First-principles data

MVS gives the (101) surface of Hf4AlP (space group P4/mcc) (8.2 Å film) a workfunction of 3.5 eV. r2SCAN+SOC gives neutral antisite Y on the Sc sublattice (YSc) in monoclinic ordered YSc0.5Ga0.5N2 (space group C2/m) (pure-element reservoirs, 32-atom supercell) a formation energy of 0.7 eV.